Simulation summary

the Boltzmann equation for a metal (r2SCAN, scaled by Ziman's formula, with PBEsol's spin-orbit correction) gives Hf2PdSb3 (space group P-4m2) an electrical resistivity due to phonon scattering at 77 K in the Ziman approximation, using r2SCAN with any correction for spin-orbit interaction of 8.74 uOhm cm.
the Boltzmann equation for a metal (r2SCAN, scaled by Ziman's formula, with PBEsol's spin-orbit correction) gives Zr₂ScTe₄ (space group C2/m) an electrical resistivity due to phonon scattering at 77 K in the Ziman approximation, using r2SCAN with any correction for spin-orbit interaction of 67.70 uOhm cm.
the Boltzmann equation for a metal (r2SCAN, scaled by Ziman's formula, with PBEsol's spin-orbit correction) predicts that Ta4MoC4 (space group P3m1) (spin-orbit: if heavy) has an electrical resistivity due to phonon scattering at 77 K in the Ziman approximation, using r2SCAN with any correction for spin-orbit interaction of 5.91 uOhm cm.
the Boltzmann equation for a metal (r2SCAN, scaled by Ziman's formula, with PBEsol's spin-orbit correction) gives IrSrBa₂ (space group Immm) an electrical resistivity due to phonon scattering at 77 K in the Ziman approximation, using r2SCAN with any correction for spin-orbit interaction of 10.63 uOhm cm.
the Boltzmann equation for a metal (r2SCAN, scaled by Ziman's formula, with PBEsol's spin-orbit correction) gives SnRh (space group P2₁3) an electrical resistivity due to phonon scattering at 77 K in the Ziman approximation, using r2SCAN with any correction for spin-orbit interaction of 8.87 uOhm cm.
the Boltzmann equation for a metal (r2SCAN, scaled by Ziman's formula, with PBEsol's spin-orbit correction) gives Ta3W2Mo4 (space group I4/mmm) (spin-orbit: if heavy) an electrical resistivity due to phonon scattering at 77 K in the Ziman approximation, using r2SCAN with any correction for spin-orbit interaction of 0.65 uOhm cm.
the Boltzmann equation for a metal (r2SCAN, scaled by Ziman's formula, with PBEsol's spin-orbit correction) predicts that Zr₂HfC₂ (space group C2/m) (spin-orbit: if heavy) has an electrical resistivity due to phonon scattering at 77 K in the Ziman approximation, using r2SCAN with any correction for spin-orbit interaction of 2.01 uOhm cm.
the Boltzmann equation for a metal (r2SCAN, scaled by Ziman's formula, with PBEsol's spin-orbit correction) predicts that BaIrIn4 (space group Pmma) has an electrical resistivity due to phonon scattering at 77 K in the Ziman approximation, using r2SCAN with any correction for spin-orbit interaction of 7.72 uOhm cm.
the Boltzmann equation for a metal (r2SCAN, scaled by Ziman's formula, with PBEsol's spin-orbit correction) predicts that CdI2-type TiTe₂ has an electrical resistivity due to phonon scattering at 77 K in the Ziman approximation, using r2SCAN with any correction for spin-orbit interaction of 16.76 uOhm cm.
the Boltzmann equation for a metal (r2SCAN, scaled by Ziman's formula, with PBEsol's spin-orbit correction) predicts that ordered Hf₀.₅Ti₀.₅N (space group R3̄m) has an electrical resistivity due to phonon scattering at 77 K in the Ziman approximation, using r2SCAN with any correction for spin-orbit interaction of 2.37 uOhm cm.
the Boltzmann equation for a metal (r2SCAN, scaled by Ziman's formula, with PBEsol's spin-orbit correction) gives Au₄Mg₂Sr (space group I4/mmm) an electrical resistivity due to phonon scattering at 77 K in the Ziman approximation, using r2SCAN with any correction for spin-orbit interaction of 2.75 uOhm cm.
the Boltzmann equation for a metal (r2SCAN, scaled by Ziman's formula, with PBEsol's spin-orbit correction) predicts that WTiB₃ (space group Cmcm) (spin-orbit: if heavy) has an electrical resistivity due to phonon scattering at 77 K in the Ziman approximation, using r2SCAN with any correction for spin-orbit interaction of 1.39 uOhm cm.
the Boltzmann equation for a metal (r2SCAN, scaled by Ziman's formula, with PBEsol's spin-orbit correction) predicts that Os7B3 (space group P63mc) has an electrical resistivity due to phonon scattering at 77 K in the Ziman approximation, using r2SCAN with any correction for spin-orbit interaction of 30.46 uOhm cm.
the Boltzmann equation for a metal (r2SCAN, scaled by Ziman's formula, with PBEsol's spin-orbit correction) predicts that TiTa4W3 (space group P4/mmm) (spin-orbit: if heavy) has an electrical resistivity due to phonon scattering at 77 K in the Ziman approximation, using r2SCAN with any correction for spin-orbit interaction of 3.47 uOhm cm.
the Boltzmann equation for a metal (r2SCAN, scaled by Ziman's formula, with PBEsol's spin-orbit correction) gives Cu₂Ac₃Si₄ (space group C2/m) an electrical resistivity due to phonon scattering at 77 K in the Ziman approximation, using r2SCAN with any correction for spin-orbit interaction of 8.01 uOhm cm.
the Boltzmann equation for a metal (r2SCAN, scaled by Ziman's formula, with PBEsol's spin-orbit correction) predicts that K2Pd2Sn (space group P-3m1) has an electrical resistivity due to phonon scattering at 77 K in the Ziman approximation, using r2SCAN with any correction for spin-orbit interaction of 6.94 uOhm cm.